Simulation summary

crystal & space group & system & functional & remark & result \\
\hline
SnMo2Se8 & P-3m1 & - & rVV10 & - & density of states within about 0.4 eV of the Fermi level 0.536 states/eV per atom; shear modulus (Hill average) 5.03 GPa; Young's modulus (Hill average) 14.30 GPa; elastic constant C11 46.88 GPa; elastic constant C12 34.12 GPa; elastic constant C13 24.51 GPa \\
Bi$_{2}$Fe & No. 140 & spins 90° spiral & PBEsol & - & density of states within about 0.4 eV of the Fermi level 1.077 states/eV per atom; largest spin moment on one atom 2.315 μB \\
Pd$_{4}$RuFe$_{3}$Sc$_{8}$ & No. 139 & at 6 GPa & r2SCAN & - & density of states within about 0.4 eV of the Fermi level 0.300 states/eV per atom \\
GeIn$_{4}$STe$_{6}$ & No. 164 & on the lattice of GeBi4STe6 & LDA & - & density of states within about 0.4 eV of the Fermi level 0.414 states/eV per atom \\
Au$_{4}$FeV & No. 65 & - & MGGAC & - & density of states within about 0.4 eV of the Fermi level 0.620 states/eV per atom; spin polarisation near the Fermi level 15.74 %; largest spin moment on one atom 3.135 μB \\
SrFeCr2O8 & P-3m1 & -2% uniaxial strain along [11-20] & LDA & - & density of states within about 0.4 eV of the Fermi level 0.265 states/eV per atom; spin polarisation near the Fermi level -98.34 %; largest spin moment on one atom 3.487 μB \\
Ru6Cu2IrCo6 & Cm & -0.8% uniaxial strain along [001] & HSE06 & not the ground state & density of states within about 0.4 eV of the Fermi level 0.487 states/eV per atom; spin polarisation near the Fermi level -19.00 %; largest spin moment on one atom 2.272 μB \\
CrTe2 & C2/m & spins up-up-down & r2SCAN+SOC & - & density of states within about 0.4 eV of the Fermi level 0.495 states/eV per atom; largest spin moment on one atom 3.013 μB; largest orbital moment on one atom, in size 0.013 μB \\
In5GaNAs5 & Cm & at 6 GPa & LDA & - & density of states within about 0.4 eV of the Fermi level 0.115 states/eV per atom \\
Ti4RuFe3 & I4/mmm & at 2 GPa & v2-sregTM & doubtful: the average over energy may be far from the value at the Fermi level itself, and can even change the other way & density of states within about 0.4 eV of the Fermi level 0.345 states/eV per atom \\
ordered TaAs$_{0.5}$P$_{0.5}$ & No. 44 & Imm2 order with 50% unlike pairs & LDA & - & density of states within about 0.4 eV of the Fermi level 0.219 states/eV per atom \\
C6H12AgN2O8 & P-1 & at 4 GPa & rVV10 & doubtful: the average over energy may be far from the value at the Fermi level itself, and can even change the other way & density of states within about 0.4 eV of the Fermi level 0.098 states/eV per atom \\